Relaxed structures from a DFT study of the reaction AlH(CH3)2* → AlH(CH3)* + CH3* on Al-terminated Al3Ta(110) precovered with 8.6 CH3O per nm²

They can include metastable forms and reference structures, such as a clean host or a free molecule. Learned potentials proposed many of the starting structures, and made any amorphous part.

A slab (Al66C12H36O12Ta18), relaxed in rev-vdW-DF2 with the first 48 atoms held:
144
Lattice="10.8783 0 0 -2.7196 12.8247 0 0 0 25" pbc="T T F"
Al 1.36 2.138 6
Al 4.079 2.138 6
Al 6.799 2.138 6
Al 9.518 2.138 6
Al -1.36 6.412 6
Al 1.36 6.412 6
Al 4.079 6.412 6
Al 6.799 6.412 6
Al -1.36 10.687 6
Al 1.36 10.687 6
Al 4.079 10.687 6
Al 6.799 10.687 6
Al 0 0 7.36
Ta 2.72 0 7.36
Al 5.439 0 7.36
Ta 8.159 0 7.36
Ta 0 4.275 7.36
Al 2.72 4.275 7.36
Ta 5.439 4.275 7.36
Al 8.159 4.275 7.36
Al 0 8.55 7.36
Ta 2.72 8.55 7.36
Al 5.439 8.55 7.36
Ta 8.159 8.55 7.36
Al 1.36 2.138 8.72
Al 4.079 2.138 8.72
Al 6.799 2.138 8.72
Al 9.518 2.138 8.72
Al -1.36 6.412 8.72
Al 1.36 6.412 8.72
Al 4.079 6.412 8.72
Al 6.799 6.412 8.72
Al -1.36 10.687 8.72
Al 1.36 10.687 8.72
Al 4.079 10.687 8.72
Al 6.799 10.687 8.72
Ta 0 0 10.079
Al 2.72 0 10.079
Ta 5.439 0 10.079
Al 8.159 0 10.079
Al 0 4.275 10.079
Ta 2.72 4.275 10.079
Al 5.439 4.275 10.079
Ta 8.159 4.275 10.079
Ta 0 8.55 10.079
Al 2.72 8.55 10.079
Ta 5.439 8.55 10.079
Al 8.159 8.55 10.079
Al 1.358 2.128 11.419
Al 4.09 2.133 11.409
Al -1.371 10.698 11.401
Al 1.375 10.659 11.385
Al 6.797 2.123 11.465
Al 9.517 2.125 11.465
Al -1.364 6.438 11.535
Al 1.357 6.394 11.462
Al 4.059 6.406 11.457
Al 6.785 6.442 11.523
Al 6.791 10.712 11.466
Al 4.081 10.669 11.55
Ta 5.456 4.306 12.733
Ta 2.689 8.496 12.744
Ta 8.14 8.614 12.701
Al 8.159 4.194 12.8
Ta -0.015 4.279 12.752
Ta 0.02 12.816 12.757
Ta 5.421 12.81 12.756
Al 5.442 0.012 12.854
Al 10.86 0.028 12.884
Al 2.723 4.26 12.937
Al -0.006 8.505 12.941
Al 5.433 8.559 12.934
Al -1.355 10.652 14.045
Al 1.292 10.7 13.954
Al 1.416 2.101 14.093
Al 4.078 2.142 14.069
Al 1.306 6.393 14.245
Al 6.827 2.105 14.271
Al 9.61 2.171 14.285
Al 4.143 6.386 14.267
Al 6.773 10.757 14.297
O 8.146 7.144 14.565
Al 6.767 5.667 14.7
Al 9.569 5.676 14.701
O 2.871 10.036 14.777
Al 4.152 11.574 14.954
O 0.199 1.812 15.528
O 5.341 1.966 15.478
O 2.708 6.062 15.501
O 8.36 10.978 15.463
O 8.216 2.308 15.58
O -0.029 6.54 15.711
O 5.473 6.475 15.748
C 8.088 7.934 15.779
H 7.153 8.508 15.765
H 8.934 8.63 15.791
O 5.57 10.623 15.762
H 2.725 4.015 15.912
O 8.178 5.159 15.916
H 1.96 8.605 15.978
H 3.743 8.594 15.961
C 2.854 9.234 15.986
H 1.438 12.799 16.272
C 2.624 4.982 16.436
H -1.338 12.439 16.367
H 9.023 0.615 16.511
H 5.292 3.781 16.505
O 3.4 12.095 16.475
C -2.142 11.73 16.623
C 8.284 1.409 16.707
C 5.183 2.697 16.691
H 8.119 7.284 16.666
C 0.471 2.337 16.823
H -0.077 8.323 16.812
H 7.319 0.916 16.874
H 0.199 3.405 16.883
H 1.645 5.008 16.936
H 2.877 9.886 16.869
H 1.549 2.239 17.044
C 0.067 7.239 16.956
C 2.113 12.289 16.984
H 7.877 12.291 17.013
H 4.179 2.507 17.104
C 5.338 6.761 17.143
H 3.418 5.067 17.191
C 5.78 10.431 17.166
C 8.242 4.716 17.259
H 6.784 10.017 17.336
H 1.618 11.33 17.259
H 5.929 2.368 17.429
H 9.203 4.214 17.449
H 1.064 7.074 17.395
H 4.313 7.099 17.353
H -1.781 11.036 17.404
H 7.434 4.004 17.473
H 6.038 7.55 17.455
H -0.088 1.777 17.588
H 8.589 1.973 17.602
H 5.03 9.738 17.574
H 5.539 5.856 17.742
H -0.695 6.869 17.659
H 5.683 11.388 17.701
H 4.875 0.07 17.911
H 8.152 5.571 17.957
